First-principles data

We ran HSE06 on CdZn3Te4 (space group P-43m) (remark: without LO-TO splitting) and found that its highest Γ-point phonon frequency is 172 cm-1.

We ran EAM (force field) on rhombohedral AlCo$_{2}$Fe$_{2}$ (space group No. 166) (remark: without LO-TO splitting) and found that its highest Γ-point phonon frequency is 347 cm-1.